With r²SCAN+U+rVV10, we obtain for Li2TlMnBr6 (space group R-3) a net moment of 0.00 μB per atom.

Calculations on Ir3Rh4Fe2 (space group C2/m) with DFT-r2SCAN yield a net moment of 0.00 μB per atom.

With r²SCAN+U, we obtain for beta-vanadium oxysulfate (space group Pnma) a net moment of 0.00 μB per atom.

Calculations on Zn2Cu2PdTi2 (space group R-3m) with DFT-r2SCAN yield a net moment of 0.00 μB per atom.

Calculations on MnCl6F2 (space group C2/m) with r²SCAN+rVV10 yield a net moment of 0.43 μB per atom.

Calculations on Y2CeLi3S6 (space group C2/m) with DFT-r2SCAN yield a net moment of 0.08 μB per atom.

Calculations on EuFrF3 (space group Pm-3m) with DFT-r2SCAN yield a net moment of 1.40 μB per atom.

Calculations on Zn6AgFe (space group P4/mmm) with DFT-r2SCAN yield a net moment of 0.00 μB per atom.

Calculations on La2CoGeO6 (space group R-3) with r²SCAN+U yield a net moment of 0.00 μB per atom.

With DFT-r2SCAN, we obtain for La8Si5As (space group I-4) a net moment of 0.00 μB per atom.

Calculations on Pt4TiLa2Ge3 (space group P-4m2) with DFT-r2SCAN yield a net moment of 0.00 μB per atom.

With r²SCAN+U, we obtain for FrGdMo2O8 (space group P2/c) a net moment of 0.00 μB per atom.

With DFT-r2SCAN, we obtain for NpSi2 (space group I41/amd) a net moment of 0.00 μB per atom.

With DFT-r2SCAN, we obtain for PdAgNa2O4 (space group P2/m) a net moment of 0.00 μB per atom.

Calculations on Pu2Cl2F3 (space group C2/m) with DFT-r2SCAN yield a net moment of 0.00 μB per atom.

With r²SCAN+rVV10, we obtain for Eu4KS5 (space group C2/m) a net moment of 2.70 μB per atom.

Calculations on MnI2·2H2O (space group C2/m) with r²SCAN+U+rVV10 yield a net moment of 0.00 μB per atom.

With DFT-r2SCAN, we obtain for AmCuOSe (space group P4/nmm) a net moment of 1.50 μB per atom.

With DFT-r2SCAN, we obtain for ZrRhSr2O6 (space group Fm-3m) a net moment of 0.10 μB per atom.

Calculations on Na2Mn(SO4)2·4H2O (space group P21/c) with r²SCAN+U yield a net moment of 0.20 μB per atom.

With r²SCAN+U, we obtain for tetragonal double perovskite strontium iron niobate a net moment of 0.00 μB per atom.

With DFT-r2SCAN, we obtain for PuTcB4 (space group Pbam) a net moment of 0.00 μB per atom.

Calculations on CoSiB2O6 (space group R-3) with r²SCAN+U yield a net moment of 0.30 μB per atom.

Calculations on CuYCa2 (space group P4mm) with DFT-r2SCAN yield a net moment of 0.13 μB per atom.